First-principles data

According to transition-state theory on RPBE//r2SCAN+rVV10, the reaction H* + H* → H2(g) (recombinative desorption) at the two atoms of one dimer (Si-H and Si-H) on otherwise clean Si(001)-2×1, strained by +1.5% in its plane (2.44 nm² cell) (remark: r2SCAN+rVV10 missed its lab check on barriers) has a common logarithm of the reaction rate constant over the barrier (s⁻¹) at T = 400 °C of -3.3, a common logarithm of the reaction rate constant over the barrier (s⁻¹) at T = 600 °C of 0.5, a common logarithm of the reaction rate constant over the barrier (s⁻¹) at T = 800 °C of 3.0 and a common logarithm of the reaction rate constant over the barrier (s⁻¹) at T = 1000 °C of 4.6.

According to transition-state theory on HSE06-D3(BJ)//r2SCAN+rVV10 with a CCSD(T) cluster correction, the etch step (*NH)(*O)2SiF + HF(g) + HF(g) → (*NH)(*O)SiF2 + *OH + HF(g) (HF breaking the Si-O back bond, with a second HF as the proton's relay; NH in place of one of the site's O neighbours) on hydroxylated α-cristobalite SiO2(101) (4.9 OH/nm², single silanols) (A_cell = 1.63 nm²) (remark: r2SCAN+rVV10 missed its lab check on barriers; a higher saddle may lie on the way) has a log10 of the forward rate constant (s⁻¹) at 25 °C, starting from the adsorbed reactant of -17.2, a log10 of the forward rate constant (s⁻¹) at 250 °C, starting from the adsorbed reactant of -4.9 and a log10 of the forward rate constant (s⁻¹) at 600 °C, starting from the adsorbed reactant of 1.6.